Simulation summary

According to GGA-PBEsol, Hf₂ZrTi₃N₆ (C2/m) (remark: without LO-TO splitting) has a highest Γ-point phonon frequency of 561 cm⁻¹.
At the r2SCAN meta-GGA level, Pd₄AuSn (C2/m) (+1.5% strain along the [001] axis, no transverse cell relaxation) (remark: without LO-TO splitting) shows a highest Γ-point phonon frequency of 190 cm⁻¹.
At the r2SCAN meta-GGA level, InAl2PAs2 (Imm2) (at 0.5 GPa) shows a lowest zone-center optical phonon frequency (negative if imaginary) of 80.29 cm⁻¹, a directionally averaged lattice thermal conductivity κL at 300 K of 27.89 W/m-K and an isotropic average of the lattice thermal conductivity tensor at 300 K in the absence of isotopic disorder of 27.94 W/m-K.
At the PET-MAD-S 1.6 (machine-learned potential) level, PtCuPS2 (Cmc21) shows a cell volume per atom of 17 Å³ per atom.
According to HSE06 hybrid DFT, TiRuPdGa (I-4m2) has an elastic-constant Debye temperature TD of 427.7 K.
According to GGA-PBEsol, CaRuAl₂ (P4/mmm) has a cell volume per atom of 18 Å³ per atom.
According to GGA-PBEsol, Rb₂AgSb (Cmcm) has a bulk modulus B of 17 GPa.
According to MACE-MPA-0 (machine-learned potential), Pd₄CuAuSn₄ (C2/m) has a polycrystalline transverse sound velocity of 1.281 km s⁻¹ and an elastic-constant Debye temperature TD of 160.2 K.
At the v2-sregTM level, TaV₂SiC₄ (P3m1) (at a pressure of 4.5 GPa) shows an average DOS within approximately ±0.2 eV of the Fermi level of 0.422 states/eV per atom.
At the r2SCAN meta-GGA level, W₂Mo₂S₇Se (P3m1) (remark: doubtful: it includes the strain energy of another functional's geometry) shows a formation energy per atom of -0.9 eV/atom.
At the GGA-PBEsol level, LiMgPtSb (F-43m) shows a lowest zone-center optical phonon frequency (negative if imaginary) of 88.69 cm⁻¹.
At the optB88-vdW level, Al₃P₂As (Imm2) shows a hole effective mass (harmonic mean over directions) of 0.360 mₑ.
According to rSCAN, Sn₂Pb₃Se₂Te₃ (R3m) (-1.6% uniaxial strain parallel to [1-100]) has a theoretical direct gap Eg,dir of 0.469 eV.
At the TASK level, Sn2C9Si (P3m1) shows an average DOS within approximately ±0.4 eV of the Fermi level of 0.219 states/eV per atom.
At the MS-B86bl level, CsY₂TlSe₄ (P-6m2) (+1% uniaxial strain parallel to [0001]) shows a cell volume per atom of 32 Å³ per atom.
According to PET-OMat-S (machine-learned potential), Mg₂SiS₄ (Fd-3m) has a cell volume per atom of 19 Å³ per atom.